Simulation summary

When the initial uptake of tetrakis(dimethylamido)hafnium after the inhibitor butanethiol (100 Pa; a layer with a one-molecule gap in each cell wherever it stays) on wurtzite CoO(0001) with 5.7 bridging OH per nm² (a model of cobalt's native oxide) versus amorphous HfO2 with 6.7 OH per nm² (precursor at 10 Pa) is calculated with transition-state theory on optB88-vdW//r2SCAN+rVV10 (no better than guessing on published processes) (remark: r2SCAN+rVV10 missed its lab check on sticking probabilities; first steps on ideal surfaces, not a film's selectivity; one patch of a glass that a learned potential made; this approach missed its lab check on selectivity; this method nearly closes the oxide's gap; uptake on HfO2 is rough; uptake on oxidised Co may be too low), the orders of magnitude in uptake-rate ratio, oxidized Co over HfO$_{2}$, at 150 °C is -45.4, the orders of magnitude in uptake-rate ratio, oxidized Co over HfO$_{2}$, at 250 °C is -38.5 and the orders of magnitude in uptake-rate ratio, oxidized Co over HfO$_{2}$, at 350 °C is -33.3.